Simulation summary

We ran HSE06 on r2SCAN geometries on an O atom (bonded to 2 In and 1 Ga at 1.83 to 2.24 Å) in amorphous InGaZnO4 (cooled at 270 K/ps) (defect-free, quenched sample 2) (remark: such values missed their lab check; a learned potential made the glass) and found that its NQCC C_Q for ¹⁷O is 5.22 MHz.